Calculated properties

Fe2Pt2V in C2/m was studied in r²SCAN (remark: doubtful: it includes the strain energy of another functional's geometry), where its enthalpy of formation equals -0.35 eV atom⁻¹.

Ag2GeMnSe4 in I-42m was studied in PET-OMat-S (machine-learned potential), where its enthalpy of formation equals -0.26 eV atom⁻¹.

Within MS-PBEl, Pd3PtTe6 in R3m (remark: doubtful: it includes the strain energy of another functional's geometry) is found to have an enthalpy of formation of -0.39 eV atom⁻¹.

Ba2CoLiN in P4/mmm was studied in r2SCAN+rVV10, where its enthalpy of formation equals -0.23 eV atom⁻¹.

Within HSE, CaN2Si in I-42d is found to have an enthalpy of formation of -1.33 eV atom⁻¹.

Cu5Ir2Ni in Pmmm was studied in LDA (remark: doubtful: it includes the strain energy of another functional's geometry), where its enthalpy of formation equals 0.15 eV atom⁻¹.

Within rMS-RPBEl, YbRuIn2 in Cmcm (remark: doubtful: it includes the strain energy of another functional's geometry) is found to have an enthalpy of formation of -0.28 eV atom⁻¹.

Within PET-OMat-S (machine-learned potential), AlCuIn4Te8 in P-42m is found to have an enthalpy of formation of -0.34 eV atom⁻¹.

Within r2SCAN+D4, C10H10Cl6IN2P in C2/m is found to have an enthalpy of formation of -0.24 eV atom⁻¹.

PtSe6SnTi in Cm was studied in mBEEF (remark: doubtful: it includes the strain energy of another functional's geometry), where its enthalpy of formation equals -0.59 eV atom⁻¹.

Within GGA-PBEsol, Rh3Cu2Ag2 in Amm2 is found to have an enthalpy of formation of 0.15 eV atom⁻¹.

Within r²SCAN, Be4FePb in F-43m is found to have an enthalpy of formation of 0.39 eV atom⁻¹.

HgMg5Se4Te2 in P3m1 was studied in HSE, where its enthalpy of formation equals -1.10 eV atom⁻¹.

Within MACE-MPA-0 (machine-learned potential), Co3Ni3Ru2Ta2Ti2 in P1 is found to have an enthalpy of formation of -0.27 eV atom⁻¹.

Within PET-MAD-S 1.6 (machine-learned potential), Cu2HgSe2SiTe2 in Aem2 is found to have an enthalpy of formation of -0.21 eV atom⁻¹.

Within MS0, AgPtRu6 in P2/m (remark: doubtful: it includes the strain energy of another functional's geometry) is found to have an enthalpy of formation of 0.19 eV atom⁻¹.

Within RPA@r2SCAN, L12 Rh3Ta in Pm-3m is found to have an enthalpy of formation of -0.62 eV atom⁻¹.

Within BLYP, CrRu2 in C2/m (remark: doubtful: it includes the strain energy of another functional's geometry) is found to have an enthalpy of formation of 0.09 eV atom⁻¹.

Within GGA-PBEsol, PbS2 in Pnma is found to have an enthalpy of formation of -0.27 eV atom⁻¹.

Zr4Ni5Pt3Sn4 in P-43m was studied in r²SCAN, where its enthalpy of formation equals -0.60 eV atom⁻¹.

Within GGA-PBEsol, Al3CoCu3Pt in P4mm is found to have an enthalpy of formation of -0.34 eV atom⁻¹.

SSe5W3 in Cm was studied in PET-OMat-S (machine-learned potential) (remark: doubtful: it includes the strain energy of another functional's geometry), where its enthalpy of formation equals -0.58 eV atom⁻¹.

Within GGA-PBEsol, BiGa2Sb in Pmm2 is found to have an enthalpy of formation of -0.04 eV atom⁻¹.

Within HSE, AlGaNiPt2Ti in Pmm2 (Pmm2 ordered phase, 100% dissimilar pairs) (remark: doubtful: it includes the strain energy of another functional's geometry) is found to have an enthalpy of formation of -0.77 eV atom⁻¹.

Sc2NiAg in P4/mmm was studied in SevenNet-0 (machine-learned potential), where its enthalpy of formation equals -0.43 eV atom⁻¹.

Ga5SiTe4 in I4/m was studied in vdW-DF3-opt1 (remark: doubtful: it includes the strain energy of another functional's geometry), where its enthalpy of formation equals -0.09 eV atom⁻¹.

Within MS0, In4S2SeTe in P1 (remark: doubtful: it includes the strain energy of another functional's geometry) is found to have an enthalpy of formation of -0.49 eV atom⁻¹.

Within GGA-PBEsol, Al5BaPd2 in Immm is found to have an enthalpy of formation of -0.62 eV atom⁻¹.

Ga3Al5Sb7As in R3m was studied in GGA-PBEsol, where its enthalpy of formation equals -0.14 eV atom⁻¹.

As3O2S3 in I4/mmm was studied in SevenNet-0+D3(BJ) (machine-learned potential), where its enthalpy of formation equals -0.38 eV atom⁻¹.

C28H24N2O4Se4 in P-1 was studied in r2SCAN+rVV10, where its enthalpy of formation equals -0.13 eV atom⁻¹.

Within r²SCAN, GaHf2Nb in Cmcm is found to have an enthalpy of formation of -0.28 eV atom⁻¹.